First-principles data

Calculations on N on O's site next to Nb on Zr's site in monoclinic ZrO2 (P21/c) (charge +1, spin 1/2, on the O site with 3 Zr at a mean 2.09 Å, about C1 symmetry, nucleus: Zr with 6 O at 2.06 to 2.25 Å and 1 N at 2.19 Å, 2.19 Å from the atom with the most spin) with PBEsol on HSE06 geometries (remark: not checked against measurements; this charge is never the stable one) yield a ⁹¹Zr nuclear quadrupole coupling constant (NQCC) of -24.3 MHz. With PBEsol on HSE06 geometries, we obtain for W replacing Hf complexed with a vacancy on the Zr sublattice in ordered Hf$_{0.5}$Zr$_{0.5}$O$_2$ (Pc) (polar orthorhombic phase, Hf and Zr in alternate (001) planes, charge -1, spin 1/2, about C1 symmetry, nucleus: Zr with 7 O at 2.04 to 2.31 Å, 3.22 Å from the atom with the most spin) (remark: this charge is never the stable one; the sign means little, as η is near 1) a ⁹¹Zr nuclear quadrupole coupling constant (NQCC) of 15.8 MHz.